## monoclinic LiRbI2O6 (Pm)
HSE06 results
lowest q = 0 optical phonon frequency ν_opt (minus sign if imaginary): 40.70 cm⁻¹

## tetragonal AgNb8 (I4/mmm), biaxially strained by -1% in the (001) plane
PET-OMat-S (machine-learned potential) results
lowest q = 0 optical phonon frequency ν_opt (minus sign if imaginary): 102.8 cm⁻¹

## Hf3InN (Pm-3m)
PBEsol results
lowest q = 0 optical phonon frequency ν_opt (minus sign if imaginary): 95.19 cm⁻¹

## hexagonal CuF3 (P6322), under biaxial strain of -3% in the (10-10) plane, other dimensions fixed
r²SCAN results
lowest q = 0 optical phonon frequency ν_opt (minus sign if imaginary): 171.9 cm⁻¹